Task: estimate the PBE result for GaAl4P3As2 (100) (No. 44) (7.9 Å thick).
Answer: conduction band minimum below the vacuum level 4.17 eV

Task: estimate the PBEsol result for Mo3MnAl2 (110) (No. 99) (8.7 Å thick) (remark: doubtful).
Answer: average nearest-neighbor distance 2.499 Å, film thickness measured between the outermost atomic centers 6.921 Å and shortest interatomic distance d_min 2.300 Å

Task: estimate the LDA result for GeSi2 (11-20) (No. 156) (slab thickness 7.8 Å, H-passivated).
Answer: conduction band minimum below the vacuum level 3.30 eV

Task: estimate the PBE result for HfGeO4 (010) (No. 65) (6.7 Å thick).
Answer: calculated smallest direct gap 2.044 eV

Q: What does PBE give for Y substituting for Ba in BaCaSi4 (P2/m) (1 in 4)?
A: The electronic density of states near the Fermi level (within about 0.4 eV) is 0.273 states/eV per atom.

Q: What does PBEsol give for the (010) surface of CoNiB (Ima2) (4.9 Å film)?
A: The average nearest-neighbor distance is 1.972 Å, the film thickness measured between the outermost atomic centers is 3.940 Å and the shortest interatomic distance d_min is 1.951 Å.

Q: What does PBEsol give for Hf2ZrTa3N6 (No. 156)?
A: The electronic density of states near the Fermi level (within about 0.4 eV) is 0.296 states/eV per atom.

Task: estimate the rSCAN result for a substitutional Bi impurity at the Ge site in GeS2 (No. 12) (1 of 12 replaced).
Answer: net spin magnetization integrated over the cell 1 Bohr magnetons and largest local spin magnetic moment μ_spin 0.152 Bohr magnetons

Q: What does vdW-DF-cx give for a neutral W vacancy (site 4 of 4) in ordered WSe1.75Te0.25 (No. 8) (24-atom supercell, referenced to the pure elements) (remark: doubtful: it includes the strain energy of another functional's geometry)?
A: The formation energy is 3.49 eV.

Q: What does MACE-MPA-0+D3(BJ) (machine-learned potential) give for ThGeO4 (001) (No. 88) (8.6 Å thick)?
A: The surface energy per unit area is 1.13 J m⁻².

Task: estimate the PBE+D3(BJ) result for BiSbSeTe2 (R3m).
Answer: heat of formation -0.25 eV atom⁻¹

Q: What does LDA (VWN) give for FePtNi (No. 156)?
A: The electronic density of states near the Fermi level (within about 0.4 eV) is 1.022 states/eV per atom, the DOS spin polarization near EF is -42.98 % and the largest local spin magnetic moment μ_spin is 2.725 Bohr magnetons.